Calculated properties

| Crystal | Symmetry | System | Theory | Result |
|---|---|---|---|---|
| monoclinic CaThNb2O8 | C2 | - | HSE | ΔHf -3.23 eV/atom |
| orthorhombic GaAlN2 | Pna2_1 | temperature: 600, bands: hse06, carriers: holes, doping: 19 | r2SCAN's bands fitted to HSE06's (with spin-orbit coupling) | input bandgap (HSE06+SOC) 4.40 eV |